Calculated properties

[r²SCAN] Mg3Rh2Pt (Cmmm, #65): reflectivity at 450 nm = 56 %, reflectivity at 550 nm = 61 %, reflectivity at 633 nm = 63 %, reflectivity at 650 nm = 63 %
[r²SCAN] Sc2PtSi2 (Immm, #71): reflectivity at 450 nm = 42 %, reflectivity at 550 nm = 45 %, reflectivity at 633 nm = 48 %, reflectivity at 650 nm = 49 %
[r²SCAN] Sr2Pd4Ga3 (Cmce, #64): reflectivity at 450 nm = 45 %, reflectivity at 550 nm = 57 %, reflectivity at 633 nm = 59 %, reflectivity at 650 nm = 59 %
[r²SCAN] RhPtZnIn (F-43m): reflectivity at 450 nm = 41 %, reflectivity at 550 nm = 48 %, reflectivity at 633 nm = 52 %, reflectivity at 650 nm = 52 %
[r²SCAN] SmPdZn (P-62m): reflectivity at 450 nm = 47 %, reflectivity at 550 nm = 54 %, reflectivity at 633 nm = 56 %, reflectivity at 650 nm = 58 %
[r²SCAN] Sc4CSb2N (P-3m1, #164): reflectivity at 450 nm = 45 %, reflectivity at 550 nm = 50 %, reflectivity at 633 nm = 60 %, reflectivity at 650 nm = 61 %
[r²SCAN] Sc2PtSe (Cmcm, #63): reflectivity at 450 nm = 37 %, reflectivity at 550 nm = 37 %, reflectivity at 633 nm = 36 %, reflectivity at 650 nm = 36 %
[r²SCAN] Ba2RhPtIn6 (Immm): reflectivity at 450 nm = 56 %, reflectivity at 550 nm = 59 %, reflectivity at 633 nm = 58 %, reflectivity at 650 nm = 58 %
[r²SCAN] RuRhGaSi (F-43m, #216): reflectivity at 450 nm = 48 %, reflectivity at 550 nm = 45 %, reflectivity at 633 nm = 46 %, reflectivity at 650 nm = 47 %
[r²SCAN] PdPtB (Fdd2): reflectivity at 450 nm = 45 %, reflectivity at 550 nm = 49 %, reflectivity at 633 nm = 54 %, reflectivity at 650 nm = 54 %
[r²SCAN] YCu4P2 (P42/mnm, #136): reflectivity at 450 nm = 51 %, reflectivity at 550 nm = 44 %, reflectivity at 633 nm = 41 %, reflectivity at 650 nm = 43 %
[r²SCAN] VNiAl2 (P4/mmm, #123): reflectivity at 450 nm = 52 %, reflectivity at 550 nm = 60 %, reflectivity at 633 nm = 56 %, reflectivity at 650 nm = 56 %
[r²SCAN] ThIn3 (Pm-3m, #221): reflectivity at 450 nm = 67 %, reflectivity at 550 nm = 69 %, reflectivity at 633 nm = 66 %, reflectivity at 650 nm = 66 %
[r²SCAN] Zr4CuInC2 (P-6m2, #187): reflectivity at 450 nm = 47 %, reflectivity at 550 nm = 39 %, reflectivity at 633 nm = 45 %, reflectivity at 650 nm = 46 %
[r²SCAN] Sc4RuGa3 (Pmm2, #25): reflectivity at 450 nm = 46 %, reflectivity at 550 nm = 51 %, reflectivity at 633 nm = 56 %, reflectivity at 650 nm = 57 %
[r²SCAN] L21 Ni2TaGa: reflectivity at 450 nm = 44 %, reflectivity at 550 nm = 48 %, reflectivity at 633 nm = 40 %, reflectivity at 650 nm = 38 %